Calculated properties

crystal, space group, functional, remark, Ca2CuO3–Ca2CdO3 mixing energy (Immm endmembers as reference) [meV per atom]
Ca4CdCuO6, C2/m, DFT (PBEsol), doubtful: the cell and its end members may not have kept one structure, 11.79